Computed values

formula  symmetry  functional  remark  result  lab value
In2SnBr2I2  C2/m  DFT (r2SCAN)  -  Hill-averaged shear modulus G_H 5.50 GPa; Hill Young's modulus E_H 14.74 GPa; ν_H 0.340; longitudinal wave velocity of the polycrystalline aggregate 2.186 km/s; transverse wave speed c_T in a polycrystalline solid 1.077 km/s  -
CaCdZnO3  #11  DFT (PBEsol)  -  Hill-averaged shear modulus G_H 50.48 GPa; Hill Young's modulus E_H 135.3 GPa; ν_H 0.340; longitudinal wave velocity of the polycrystalline aggregate 5.808 km/s; transverse wave speed c_T in a polycrystalline solid 2.859 km/s  -
Ga6PSb5  Pmm2  DFT (PBEsol)  -  Hill-averaged shear modulus G_H 32.17 GPa; Hill Young's modulus E_H 80.56 GPa; ν_H 0.252; H_V (empirical estimate) 4.857 GPa; longitudinal wave velocity of the polycrystalline aggregate 4.229 km/s; transverse wave speed c_T in a polycrystalline solid 2.435 km/s  -
Cd6S5Se  #157  Stillinger-Weber (force field)  -  Hill-averaged shear modulus G_H 39.73 GPa; Hill Young's modulus E_H 97.56 GPa; C11 114.8 GPa; C12 34.44 GPa; C13 30.03 GPa; C33 119.2 GPa  -
ordered Zn0.5Cd0.5SiAs2  #82  PET-MAD-S 1.6+D3(BJ) (machine-learned potential)  -  Hill-averaged shear modulus G_H 39.35 GPa; Hill Young's modulus E_H 99.35 GPa; C11 107.1 GPa; C12 51.79 GPa; C13 52.85 GPa; C33 98.33 GPa  -
MgCuPtAl  F-43m  PET-OMat-S (machine-learned potential)  -  Hill-averaged shear modulus G_H 40.00 GPa; Hill Young's modulus E_H 108.4 GPa; C11 143.8 GPa; C12 114.2 GPa; C44 75.74 GPa; ν_H 0.354  -
Ti4Co2Al5Ga  I4/mmm  PET-OMat-S (machine-learned potential)  -  Hill-averaged shear modulus G_H 79.86 GPa; Hill Young's modulus E_H 197.3 GPa; maximum zone-centre vibrational frequency of the computational cell 357.9 cm^-1; mixing enthalpy with respect to P4/mmm Ti2CoAl3 and P4/mmm Ti2CoGa3 -21.19 meV per atom; ν_H 0.235; longitudinal wave velocity of the polycrystalline aggregate 6.880 km/s  -
Ba2AlTaO6  #225  PET-OMat-S (machine-learned potential)  -  Hill-averaged shear modulus G_H 89.63 GPa; Hill Young's modulus E_H 227.1 GPa; C11 236.2 GPa; C12 125.2 GPa; C44 123.6 GPa; ν_H 0.267  -
LaNiB2  Amm2  PET-OMat-S (machine-learned potential)  -  Hill-averaged shear modulus G_H 41.23 GPa; Hill Young's modulus E_H 110.4 GPa; maximum zone-centre vibrational frequency of the computational cell 968.5 cm^-1; ν_H 0.339; longitudinal wave velocity of the polycrystalline aggregate 5.346 km/s; transverse wave speed c_T in a polycrystalline solid 2.638 km/s  -
HfPtPdZn  #119  PET-OMat-S (machine-learned potential)  -  Hill-averaged shear modulus G_H 41.09 GPa; Hill Young's modulus E_H 113.8 GPa; C11 172.9 GPa; C12 153.8 GPa; C13 155.4 GPa; C33 237.4 GPa  -
LiAgGa2S4  #121  vdW-DF2  -  Hill-averaged shear modulus G_H 20.78 GPa; Hill Young's modulus E_H 54.32 GPa; C11 65.44 GPa; C12 43.74 GPa; C13 34.69 GPa; C33 65.36 GPa  -
Cd4S2SeTe  P-4m2  DFT (PBEsol)  -  Hill-averaged shear modulus G_H 15.60 GPa; Hill Young's modulus E_H 42.61 GPa; C11 81.02 GPa; C12 32.76 GPa; C13 46.54 GPa  -
CaMn2Sb2  #11  PET-OMat-S (machine-learned potential)  doubtful: it relaxed to a cell whose proportions differ from the given one's by over 8%  Hill-averaged shear modulus G_H 23.75 GPa; Hill Young's modulus E_H 59.98 GPa; ν_H 0.263; longitudinal wave velocity of the polycrystalline aggregate 3.587 km/s; transverse wave speed c_T in a polycrystalline solid 2.035 km/s; elastic Debye temperature θ_D 237.6 K  -
AuInSn  #186  PET-OMAD-S (machine-learned potential)  -  Hill-averaged shear modulus G_H 12.76 GPa; Hill Young's modulus E_H 35.87 GPa; energy relative to the F-43m phase 45.84 meV per atom; ν_H 0.406; longitudinal wave velocity of the polycrystalline aggregate 2.829 km/s; transverse wave speed c_T in a polycrystalline solid 1.126 km/s  -
ordered Cd0.25Hg0.25Zn0.5Te  #156  PET-OMAD-S+D3(BJ) (machine-learned potential)  -  Hill-averaged shear modulus G_H 15.73 GPa; Hill Young's modulus E_H 42.60 GPa; C11 67.19 GPa; C12 39.44 GPa; C13 34.02 GPa; C33 89.79 GPa  -
In3GaAs2Sb2  Cm  DFT (PBEsol)  -  Hill-averaged shear modulus G_H 25.08 GPa; Hill Young's modulus E_H 64.58 GPa; ν_H 0.287; H_V (empirical estimate) 3.787 GPa; longitudinal wave velocity of the polycrystalline aggregate 3.867 km/s; transverse wave speed c_T in a polycrystalline solid 2.112 km/s  -
ScPt2Ga  #194  PET-OMat-S (machine-learned potential)  -  Hill-averaged shear modulus G_H 47.13 GPa; Hill Young's modulus E_H 127.5 GPa; C11 217.5 GPa; C12 119.5 GPa; C13 102.6 GPa; C33 218.2 GPa  -
Ga2O3  #160  DFT (PBEsol)  -  Hill-averaged shear modulus G_H 76.88 GPa; Hill Young's modulus E_H 204.6 GPa; energy relative to the C2/m phase 71.54 meV per atom; ν_H 0.331; longitudinal wave velocity of the polycrystalline aggregate 7.083 km/s  Ga2O3 (β, C2/m): shear modulus 88 GPa (298 K, Voigt average of measured single-crystal stiffnesses), Young's modulus 261 GPa (single crystal, nanomechanical resonators), Poisson's ratio 0.295 (single crystal)
ScPt2Zn  #123  PET-OMAD-S (machine-learned potential)  -  Hill-averaged shear modulus G_H 45.79 GPa; Hill Young's modulus E_H 125.2 GPa; C11 184.3 GPa; C12 167.5 GPa; C13 104.0 GPa; C33 303.9 GPa  -
SrAgZnGa2  #119  PET-OMAD-S (machine-learned potential)  -  Hill-averaged shear modulus G_H 27.71 GPa; Hill Young's modulus E_H 71.82 GPa; C11 107.7 GPa; C12 17.97 GPa; C13 45.77 GPa; C33 95.94 GPa  -
TaTi3C4  #65  PET-OMat-S (machine-learned potential)  -  Hill-averaged shear modulus G_H 179.8 GPa; Hill Young's modulus E_H 440.0 GPa; ν_H 0.224; longitudinal wave velocity of the polycrystalline aggregate 8.269 km/s; transverse wave speed c_T in a polycrystalline solid 4.934 km/s; elastic Debye temperature θ_D 743.2 K  -
SrCaNBr  #10  DFT (PBEsol)  -  Hill-averaged shear modulus G_H 33.38 GPa; Hill Young's modulus E_H 83.12 GPa; maximum zone-centre vibrational frequency of the computational cell 431.1 cm^-1; mixing enthalpy with respect to R-3m Sr2NBr and R-3m Ca2NBr 24.90 meV per atom; ν_H 0.245; longitudinal wave velocity of the polycrystalline aggregate 4.868 km/s  -
Cs5AgO2Te  #123  DFT (PBEsol)  -  Hill-averaged shear modulus G_H 7.74 GPa; Hill Young's modulus E_H 20.56 GPa; C11 33.86 GPa; C12 9.04 GPa; C13 13.71 GPa  -
Ta3W5  #229  PET-OMat-S (machine-learned potential)  -  Hill-averaged shear modulus G_H 85.22 GPa; Hill Young's modulus E_H 229.8 GPa; C11 377.5 GPa; C12 190.5 GPa; C44 80.12 GPa; ν_H 0.348  -